Computed values

Within HSE06, AsW (Cmcm, no. 63) (-3% biaxial strain in the (001) plane) is found to have a calculated band gap Eg of 0.00 eV.
A free-standing 2D crystal of MoReTe4 was studied in PBEsol, where its vacuum work function equals 4.36 eV.
Within HSE06, tetragonal C2Y (I4/mmm, no. 139) (-2% uniaxial strain along [110]) is found to have an electronic density of states near the Fermi level (within about 0.2 eV) of 0.216 states/eV per atom, a mean Fermi velocity ⟨vF⟩ of 10.62 10⁵ m/s, a total energy per atom referenced to zero strain of 4.035 meV per atom and a uniaxial normal stress (compression negative) of -4.845 GPa.
Within PBEsol, B2Nb4SeTi (P-6m2, no. 187) is found to have a ΔEf of -0.48 eV/atom.
Within HSE06, Ag2Br4KRb5 (C2/m, no. 12) (-1.5% uniaxial strain along [100]) (remark: doubtful) is found to have a reciprocal of the direction-averaged inverse hole effective mass of 1.349 m_e.
Within RPA@r²SCAN, CuNSSi (R3m, no. 160) is found to have a ΔEf of 0.50 eV/atom.
Ir5Ru4 (I4/mmm, no. 139) was studied in PBEsol, where its electronic density of states near the Fermi level (within about 0.2 eV) equals 0.885 states/eV per atom, its VRH shear modulus G equals 250.5 GPa, its aggregate Young's modulus Y (VRH) equals 613.3 GPa, its elastic stiffness c11 equals 728.5 GPa, its elastic stiffness c12 equals 142.9 GPa and its elastic stiffness c13 equals 241.6 GPa.
FeNi2Ta (P4/mmm, no. 123) was studied in PBEsol, where its electronic density of states near the Fermi level (within about 0.2 eV) equals 0.903 states/eV per atom, its mean Fermi velocity ⟨vF⟩ equals 1.839 10⁵ m/s, its spin polarisation of the electronic states near the Fermi level equals -71.74 %, its VRH shear modulus G equals 119.6 GPa, its aggregate Young's modulus Y (VRH) equals 308.4 GPa and its elastic stiffness c11 equals 333.4 GPa.
Within MACE-MPA-0 (machine-learned potential), CuNi2Ru3 (P3m1, no. 156) (remark: without LO-TO splitting) is found to have a top zone-centre optical mode of 240 1/cm.
SSb4Sc6Se (C2, no. 5) was studied in r2SCAN, where its ΔEf equals -1.38 eV/atom.
Within LDA+U, CuO3Sr2 (Immm, no. 71) (+3% biaxial strain in the (100) plane) is found to have an electronic density of states near the Fermi level (within about 0.2 eV) of 0.127 states/eV per atom.
Ni2Si6Ti (P-3m1, no. 164) was studied in MACE-MPA-0 (machine-learned potential), where its VRH shear modulus G equals 59.82 GPa, its aggregate Young's modulus Y (VRH) equals 155.9 GPa, its elastic stiffness c11 equals 201.6 GPa, its elastic stiffness c12 equals 99.28 GPa, its elastic stiffness c13 equals 87.10 GPa and its elastic stiffness c33 equals 239.7 GPa.